DFT results

Crystal; Symmetry; Case; Theory; Remark; Electron work function [eV]
Sr4HgPb2(10-11) surface; R-3m; t_film = 9.6 Å; rev-vdW-DF2; -; 2.90
La4GaSb(100) surface; C2/c; t_film = 4.1 Å; r2SCAN meta-GGA; -; 2.79
Y2PtSi; Amm2; (010) surface, 5.9 Å film; DFT (PBEsol); -; 3.67
PtNi2Ge4; R-3m; (10-11) surface, 9.8 Å film; DFT (PBEsol); -; 4.71
Y2ScZn(110) surface; P4mm; t_film = 12.1 Å; r²SCAN-L; -; 3.06
CaY2Zn2(100) surface; P4/mbm; t_film = 12.3 Å; HSE06 hybrid DFT; -; 3.43
LiCeSn2; Cmcm; (001) surface, 9.0 Å film; DFT (PBEsol); -; 3.43
In2Ga2S3Te3; -; P at the S position (site 1 of 3) in a sheet, 1/6 substitution; r2SCAN meta-GGA; doubtful; 5.86
HfVAu4(110) surface; P4/mmm; t_film = 9.8 Å; DFT-LDA; -; 4.96
TaCuGe(001) surface; Pnma; t_film = 3.7 Å; HSE06 hybrid DFT; -; 4.10
Mg2RhAu(110) surface; Fm-3m; t_film = 4.5 Å; r2SCAN meta-GGA; -; 3.85
Pt4Cu3Al(100) surface; C2/m; t_film = 3.9 Å; DFT (PBEsol); -; 5.32
Ta3Mo8; C2/m; (100) surface, 11.3 Å film; HSE06 hybrid DFT; -; 3.51
MnN(110) surface; I4/m; t_film = 10.5 Å; DFT (PBEsol); -; 5.41
PdSn(10-10) surface; P6_3/mmc; t_film = 10.6 Å; r²SCAN+rVV10; -; 4.49
Y3PdZn3Si2(10-10) surface; P-62m; t_film = 11.7 Å; r2SCAN meta-GGA; -; 2.98